{"compound": "NaIO2Cl2", "space_group": "Cmcm", "method": "PBEsol", "me* [m₀]": 0.95}